{"formula": "α-quartz SiO2", "case": "V_Si defect, charge -3, spin 1/2, about C1 symmetry, nucleus: O with 1 Si at 1.57 Å, 2.35 Å from the atom with the most spin", "xc": "r²SCAN on HSE06 geometries", "remark": "HSE06, which gave the structure, may spread the hole too far", "quadrupole coupling eQVzz/h of ¹⁷O [MHz]": -5.06, "net spin on the atom (in its Voronoi cell) [electrons]": 0.304}
{"formula": "α-Al2O3", "sg": "R-3c", "case": "interstitial C, charge +1, spin 1/2, about C1 symmetry, nucleus: O with 4 Al at 1.86 to 1.91 Å, 2.36 Å from the atom with the most spin", "xc": "hybrid DFT (HSE06)", "remark": "this charge is never the stable one; the sign means little, as η is near 1", "quadrupole coupling eQVzz/h of ¹⁷O [MHz]": 2.93, "field-gradient asymmetry η": 0.97}
{"formula": "monoclinic HfO2", "sg": "P21/c", "case": "interstitial Ta, charge +2, spin 1/2, about C1 symmetry, nucleus: O with 1 Ta at 2.10 Å and 3 Hf at 2.13 to 2.21 Å, 2.1 Å from the atom with the most spin", "xc": "r²SCAN on HSE06 geometries", "quadrupole coupling eQVzz/h of ¹⁷O [MHz]": 1.99, "net spin on the atom (in its Voronoi cell) [electrons]": 0.052}
{"formula": "HfZrO4", "sg": "Pc, No. 7", "case": "La_Zr defect, polar orthorhombic phase, Hf and Zr in alternate (001) planes, charge +1, spin 1, about C1 symmetry, nucleus: O with 1 O at 2.08 Å, 2 Hf at 2.20 to 2.31 Å and 2 Zr at 2.22 to 2.27 Å, 6.4 Å from the atom with the most spin", "xc": "r²SCAN on HSE06 geometries", "remark": "a lower, rearranged state exists; the defect's images may have set the spin's place", "quadrupole coupling eQVzz/h of ¹⁷O [MHz]": -5.87, "net spin on the atom (in its Voronoi cell) [electrons]": 0.376}
{"formula": "anatase TiO2", "sg": "I41/amd, No. 141", "case": "Al_Ti-V_O, charge +2, spin 1/2, about C1 symmetry, nucleus: O with 3 Ti at 1.90 to 2.03 Å, 2.7 Å from the atom with the most spin", "xc": "PBEsol on HSE06 geometries", "remark": "the defect's images may have set the spin's place; the sign means little, as η is near 1", "quadrupole coupling eQVzz/h of ¹⁷O [MHz]": -1.11}
{"formula": "wurtzite ZnO", "sg": "P63mc", "case": "Cu on Zn's site next to N on O's site, charge 0, spin 1, about C1 symmetry, nucleus: O with 3 Zn at 1.97 to 1.98 Å and 1 Cu at 1.98 Å, 1.98 Å from the atom with the most spin", "xc": "r²SCAN on HSE06 geometries", "quadrupole coupling eQVzz/h of ¹⁷O [MHz]": -1.14, "net spin on the atom (in its Voronoi cell) [electrons]": 0.110}
{"formula": "bixbyite In2O3", "sg": "Ia-3, No. 206", "case": "V_In defect, charge 0, spin 1/2, on the In site with 6 O at a mean 2.19 Å, about C2 symmetry, nucleus: O with 1 O at 1.31 Å and 1 In at 2.47 Å, with the most spin, mean of 2 alike", "xc": "r²SCAN on HSE06 geometries", "remark": "the sign means little, as η is near 1", "quadrupole coupling eQVzz/h of ¹⁷O [MHz]": -14.1}
{"formula": "monoclinic Ga2O3", "case": "C_O-F_O, charge 0, spin 1/2, on the O site with 3 Ga at a mean 1.91 Å and the O site with 3 Ga at a mean 1.87 Å, about C1 symmetry, nucleus: O with 3 Ga at 1.87 to 1.93 Å, 3.04 Å from the atom with the most spin", "xc": "r²SCAN on HSE06 geometries", "remark": "this charge is never the stable one", "quadrupole coupling eQVzz/h of ¹⁷O [MHz]": 4.84, "net spin on the atom (in its Voronoi cell) [electrons]": 0.012}